compound	system	theory	remark	result
Hf0.5Zr0.5O2:Ti (Pca2₁, Ti on 6.25% of cation sites)	unstressed, one Hf15Zr15Ti2O64 SQS, uniform polarization inversion, polar → tetragonal → reversed polar	r²SCAN+rVV10	not checked against measurements	energy barrier for polarization reversal 56.7 meV per formula unit; energy difference between the reversed and initial states at fixed dopant positions 2.4 meV per formula unit; ferroelectric polarization Ps along c, half of the total reversal 2P_s 53.7 μC/cm2
polar orthorhombic (Pca21) Hf0.5Zr0.5O2 with Bi on 12.5% of the cation sites and compensating vacancies on 3.12% of the O sites	zero external stress, one special quasi-random Hf14Zr14Bi4O62 cell, domain-wall-free switching with interchange of the spacer and polar layers	r²SCAN+rVV10	not checked against measurements	energy barrier for polarization reversal 33.2 meV per formula unit; energy difference between the reversed and initial states at fixed dopant positions 24.2 meV per formula unit; ferroelectric polarization Ps along c, half of the total reversal 2P_s 39.7 μC/cm2
polar orthorhombic (Pca21) Hf0.5Zr0.5O2 with Sc on 12.5% of the cation sites and compensating vacancies on 3.12% of the O sites	zero external stress, one special quasi-random Hf14Zr14Sc4O62 cell, domain-wall-free switching with interchange of the spacer and polar layers	GGA-PBEsol	not checked against measurements	energy barrier for polarization reversal 36.6 meV per formula unit; energy difference between the reversed and initial states at fixed dopant positions 28.8 meV per formula unit; ferroelectric polarization Ps along c, half of the total reversal 2P_s 40.9 μC/cm2
wurtzite ZnO with Cd on 8.33% of the cation sites	stress-free, one quasi-random Zn44Cd4O48 cell, lowest unconstrained path found for polarization reversal in 48 formula units	DFT-LDA	not checked against measurements	energy barrier for polarization reversal 62.7 meV per formula unit
polar orthorhombic (Pca21) HfO2 with Te on 3.12% of the cation sites	stress-free, one quasi-random Hf31TeO64 cell, lowest unconstrained path found for polarization reversal in 32 formula units	DFT-LDA	not checked against measurements	energy barrier for polarization reversal 62.6 meV per formula unit
polar orthorhombic (Pca21) HfO2 with Sr on 3.12% of the cation sites and compensating vacancies on 1.56% of the O sites	(111) film, +1% biaxial strain, one Hf31SrO63 SQS, lowest-barrier unconstrained switching path found, 32 f.u.	DFT-LDA	not checked against measurements	energy barrier for polarization reversal 41.6 meV per formula unit
polar o-HfO2 co-doped on the cation sublattice with Ga (12.5%) and Ta (12.5%)	fully relaxed, one Hf24Ga4Ta4O64 SQS, lowest unconstrained polarization switching pathway found for 32 f.u.	DFT-LDA	not checked against measurements; the saddle is unconfirmed	energy barrier for polarization reversal 16.6 meV per formula unit
ZrO2:Ce (Pca2₁, Ce on 6.25% of cation sites)	biaxially strained (-1%) (111) film, single Zr30Ce2O64 SQS, coherent polarization reversal through the tetragonal structure	r²SCAN	not checked against measurements	energy barrier for polarization reversal 33.7 meV per formula unit; energy difference between the reversed and initial states at fixed dopant positions 5.2 meV per formula unit; ferroelectric polarization Ps along c, half of the total reversal 2P_s 51.1 μC/cm2
AlN (wurtzite), Ga content 50% of cation sites	no applied stress, one quasirandom Al24Ga24N48 supercell, single-domain homogeneous reversal by way of the h-BN-type structure	r²SCAN	not checked against measurements	energy barrier for polarization reversal 403.4 meV per formula unit; energy difference between the reversed and initial states at fixed dopant positions 0.0 meV per formula unit
wurtzite Al0.75Sc0.25N in which Mg replaces 12.5% of the cations and 4.17% of the N sites are left vacant for charge compensation	no applied stress, one quasirandom Al30Sc12Mg6N46 supercell, single-domain homogeneous reversal by way of the h-BN-type structure	HSE06 on r²SCAN+rVV10 geometries	not checked against measurements	energy barrier for polarization reversal 63.9 meV per formula unit
wurtzite GaN with Be on 4.17% of the cation sites and O on 4.17% of the anion sites	fully relaxed, one Ga46Be2N46O2 SQS, lowest unconstrained polarization switching pathway found for 48 f.u.	r²SCAN	not checked against measurements	energy barrier for polarization reversal 110.3 meV per formula unit
GaN (wurtzite), B content 8.33% of cation sites	(0001) film, +2% biaxial strain, one Ga44B4N48 SQS, lowest-barrier unconstrained switching path found, 48 f.u.	HSE06 on r²SCAN+rVV10 geometries	not checked against measurements	energy barrier for polarization reversal 98.5 meV per formula unit